compound	symmetry	functional	DOS at E_F [per eV per atom]
orthorhombic Y₃BiSb₂	Immm	r2SCAN+rVV10	0.11
Sc2MgHf2	P-3m1	r²SCAN	0.65
Ru2PdAl3	Cmmm	r²SCAN	0.19
LaSn2S4	Cmcm	r2SCAN+rVV10	0.43
tetragonal ordered W₀.₆₂₅Mo₀.₃₇₅	P4/mmm	r²SCAN	0.45
orthorhombic Ca₇Ge₆	Pnma	r²SCAN	0.42
tetragonal ScGeSe	P4/nmm	r²SCAN	0.35
La5Sn2	C2/c	r²SCAN	1.00
tetragonal Y₃MgZn₂	P4/mmm	r²SCAN	0.82
tetragonal ZrIr₄Zn₂Ge	P4/mmm	r²SCAN	0.24
trigonal WAlGe	P3₂12	r²SCAN	0.58
tetragonal La₂Zn₄Ga₃Sn	P-4m2	r²SCAN	0.31